First-principles data

Pt substituting for W (Pt_W) in WSrO4 (C2/c) (1 in 4) was studied in DFT (r2SCAN), where its unit cell dimension a equals 7.364 Å, its b lattice parameter equals 11.58 Å, its lattice parameter c equals 5.117 Å, its average distance from the impurity site to the 4 nearest atoms equals 1.893 Å and its relative change in mean atomic volume equals -3.223 %.
Within DFT (r2SCAN), Au substituting for Ga (Au_Ga) (site 1 of 3) in Ga7Te10 (R32) (1 in 14) is found to have a unit cell dimension a of 14.67 Å, a lattice parameter c of 17.77 Å, an average distance from the impurity site to the 4 nearest atoms of 2.683 Å and a relative change in mean atomic volume of -0.399 %.
Within r2SCAN+rVV10, P substituting for Te (P_Te) (site 1 of 4) in GeSc2Te4 (R3m) (6.25% P) is found to have a unit cell dimension a of 4.058 Å, a lattice parameter c of 42.20 Å, an average distance from the impurity site to the 3 nearest atoms of 2.450 Å and a relative change in mean atomic volume of -2.582 %.
Sb substituting for Si in V5Si3 (P63/mcm) (1 in 12) was studied in DFT (r2SCAN) (remark: doubtful), where its unit cell dimension a equals 7.137 Å, its lattice parameter c equals 4.836 Å, its average distance from the impurity site to the 11 nearest atoms equals 2.732 Å and its relative change in mean atomic volume equals 2.162 %.
Within DFT (r2SCAN), Ag substituting for Cd in Pb3CdS2Se2 (R-3m) (1 in 4) is found to have a unit cell dimension a of 4.192 Å, a lattice parameter c of 41.10 Å, an average distance from the impurity site to the 6 nearest atoms of 2.856 Å and a relative change in mean atomic volume of -0.700 %.
ordered Cd0.5Zn0.5S (Pna21) was studied in hybrid DFT (HSE06), where its unit cell dimension a equals 6.903 Å, its b lattice parameter equals 8.015 Å, its lattice parameter c equals 6.523 Å, its D_calc equals 4.452 g/cc, its ⟨d_NN⟩ equals 2.398 Å and its shortest interatomic contact equals 2.349 Å.
Ti substituting for W (Ti_W) in β-WB (1 in 14) was studied in DFT (r2SCAN), where its unit cell dimension a equals 3.168 Å, its b lattice parameter equals 8.440 Å, its lattice parameter c equals 3.088 Å, its average distance from the impurity site to the 7 nearest atoms equals 2.344 Å and its relative change in mean atomic volume equals -0.226 %.
Rh substituting for Si in Si2CN4 (Aea2) (12.5% Rh) was studied in hybrid DFT (HSE06) (remark: doubtful: the cells may differ in a second way, such as a distortion that only some of them made, so their differences needn't come from the stated change), where its unit cell dimension a equals 5.521 Å, its b lattice parameter equals 13.69 Å, its lattice parameter c equals 4.882 Å, its average distance from the impurity site to the 4 nearest atoms equals 1.958 Å and its relative change in mean atomic volume equals -1.317 %.
Within r2SCAN+D3(BJ), TeBr4 (C2/c) is found to have a unit cell dimension a of 12.56 Å, a b lattice parameter of 7.871 Å and a lattice parameter c of 6.882 Å.
NiK3O2 (P42/mnm) was studied in DFT (r2SCAN), where its unit cell dimension a equals 6.048 Å and its lattice parameter c equals 6.902 Å.
ordered In0.5Ga0.5S0.5Se0.5 (C2/m) was studied in r2SCAN+D3(BJ), where its unit cell dimension a equals 10.68 Å, its b lattice parameter equals 3.850 Å and its lattice parameter c equals 10.12 Å.
Within r2SCAN+D3(BJ), As substituting for S (As_S) (site 1 of 4) in SnW3S4Se4 (Pm) (1 in 8) is found to have a unit cell dimension a of 5.997 Å, a b lattice parameter of 3.330 Å, a lattice parameter c of 12.45 Å, an average distance from the impurity site to the 3 nearest atoms of 2.539 Å and a relative change in mean atomic volume of 0.017 %.
Within DFT (r2SCAN), Ir substituting for W (Ir_W) in triclinic WCuO4 (P-1) (1 in 4) (remark: not the ground state) is found to have a unit cell dimension a of 4.641 Å, a b lattice parameter of 4.905 Å, a lattice parameter c of 5.802 Å, an average distance from the impurity site to the 6 nearest atoms of 1.945 Å and a relative change in mean atomic volume of -1.718 %.
Sb substituting for Te (site 3 of 3) in 1T'-TaTe2 (C2/m) (1 in 18) was studied in r2SCAN+D3(BJ), where its unit cell dimension a equals 14.74 Å, its b lattice parameter equals 3.644 Å, its lattice parameter c equals 9.425 Å, its average distance from the impurity site to the 3 nearest atoms equals 2.794 Å and its relative change in mean atomic volume equals -0.933 %.
Cu substituting for Rh in CaRhGe2 (C2/m) (1 in 8) was studied in DFT (r2SCAN), where its unit cell dimension a equals 16.39 Å, its b lattice parameter equals 8.865 Å, its lattice parameter c equals 4.392 Å, its average distance from the impurity site to the 5 nearest atoms equals 2.525 Å and its relative change in mean atomic volume equals -0.210 %.
Pb substituting for In (site 4 of 5) in In5AlAs3Sb3 (Pm) (1 in 10) was studied in DFT (r2SCAN), where its unit cell dimension a equals 7.710 Å, its b lattice parameter equals 4.459 Å, its lattice parameter c equals 10.92 Å, its average distance from the impurity site to the 4 nearest atoms equals 2.855 Å and its relative change in mean atomic volume equals 1.840 %.
SrPt3Ga2 (P6/mmm) was studied in DFT (r2SCAN), where its unit cell dimension a equals 5.674 Å, its lattice parameter c equals 3.950 Å, its D_calc equals 12.25 g/cc, its ⟨d_NN⟩ equals 2.684 Å and its mean Sr–neighbor distance (18 nearest neighbors) equals 3.397 Å.
Ga2Ag2Mg2Ba (R-3m) was studied in DFT (r2SCAN), where its unit cell dimension a equals 4.570 Å and its lattice parameter c equals 27.05 Å.
Within DFT (r2SCAN), P substituting for N (P_N) (5-fold site) in low-pressure Mg3BN3 (1 in 24) is found to have a unit cell dimension a of 3.577 Å, a lattice parameter c of 16.20 Å, an average distance from the impurity site to the 5 nearest atoms of 2.319 Å and a relative change in mean atomic volume of 3.647 %.
Ga3CuBa (I4mm) was studied in DFT (r2SCAN), where its unit cell dimension a equals 4.418 Å, its lattice parameter c equals 10.90 Å, its D_calc equals 6.396 g/cc, its ⟨d_NN⟩ equals 2.722 Å and its shortest interatomic contact equals 2.537 Å.
In substituting for Ge (In_Ge) (site 1 of 3) in AuPt3Ca2Ge4 (C222) (1 in 12) was studied in DFT (r2SCAN), where its unit cell dimension a equals 6.193 Å, its b lattice parameter equals 6.172 Å, its lattice parameter c equals 10.17 Å, its average distance from the impurity site to the 4 nearest atoms equals 2.661 Å and its relative change in mean atomic volume equals 1.290 %.
Within DFT (r2SCAN), La substituting for Y (La_Y) in Pd7Y (Fm-3m) (1 in 4) is found to have a unit cell dimension a of 8.020 Å, an average distance from the impurity site to the 12 nearest atoms of 2.867 Å and a relative change in mean atomic volume of 0.939 %.
CuRhV6 (Pm-3) was studied in DFT (r2SCAN), where its unit cell dimension a equals 4.712 Å.
Ta3WCu4Al4 (Cm) was studied in DFT (r2SCAN), where its unit cell dimension a equals 8.461 Å, its b lattice parameter equals 5.001 Å, its lattice parameter c equals 7.989 Å and its β (conventional cell) equals 90.01 °.
ZrNb2C2 (Immm) was studied in DFT (r2SCAN), where its unit cell dimension a equals 3.250 Å, its b lattice parameter equals 4.370 Å, its lattice parameter c equals 9.971 Å, its D_calc equals 7.059 g/cc, its ⟨d_NN⟩ equals 2.210 Å and its shortest interatomic contact equals 2.180 Å.
IrMnBaAs2 (I-4m2) was studied in DFT (r2SCAN) (remark: not the ground state), where its unit cell dimension a equals 4.044 Å, its lattice parameter c equals 13.29 Å, its D_calc equals 8.167 g/cc, its ⟨d_NN⟩ equals 2.672 Å and its shortest interatomic contact equals 2.485 Å.
Within DFT (r2SCAN), Al substituting for Cd (Al_Cd) in ilmenite SnCdO3 (R-3) (1 in 8) is found to have a unit cell dimension a of 5.471 Å, a lattice parameter c of 14.73 Å, an average distance from the impurity site to the 6 nearest atoms of 2.054 Å and a relative change in mean atomic volume of -2.089 %.
Cu substituting for Mg (Cu_Mg) in normal spinel Al2MgO4 (25% Cu) was studied in DFT (r2SCAN), where its unit cell dimension a equals 8.082 Å, its average distance from the impurity site to the 4 nearest atoms equals 1.941 Å and its relative change in mean atomic volume equals -0.119 %.
CrSc2C2 (C2/m) was studied in DFT (r2SCAN), where its unit cell dimension a equals 10.23 Å, its b lattice parameter equals 4.697 Å and its lattice parameter c equals 6.231 Å.
Within hybrid DFT (HSE06), a freestanding sheet of ordered BiSbSe1.5Te1.5 is found to have a unit cell dimension a of 4.200 Å, a b lattice parameter of 7.254 Å and a thickness between the outermost atoms of 7.617 Å.
Within DFT (r2SCAN), Ga substituting for Ge (Ga_Ge) (site 7 of 9) in ordered Sn0.25Ge0.5625Si0.1875 (P1) (1 in 18) is found to have a unit cell dimension a of 4.073 Å, a b lattice parameter of 7.205 Å, a lattice parameter c of 14.22 Å, an average distance from the impurity site to the 4 nearest atoms of 2.514 Å and a relative change in mean atomic volume of -0.117 %.
Within DFT (r2SCAN), Y substituting for Ba (Y_Ba) in AgAuMg2Ba (I4mm) (1 in 5) is found to have a unit cell dimension a of 4.412 Å, a lattice parameter c of 12.80 Å, an average distance from the impurity site to the 16 nearest atoms of 3.603 Å and a relative change in mean atomic volume of -3.664 %.